r²SCAN+rVV10 run on t-HfO2 (001) slab in vacuum (P42/nmc, 6 cation layers), orientation given for a 3.6 × 3.6 × 5.2 Å bulk cell, top and bottom each with 2 × (O exchanged for 2 F) per 25 Å² (remark: not checked against measurements; it may have no barrier to the lower form; only metastable) finished: percent change in the distance between cation planes 1 and 2 with respect to the bulk (counting inward from each surface and averaging the two) = 7.1 %, percent change in the distance between cation planes 2 and 3 with respect to the bulk (counting inward from each surface and averaging the two) = -1.9 %, percent change in the distance between cation planes 3 and 4 with respect to the bulk (counting inward from each surface and averaging the two) = -1.7 %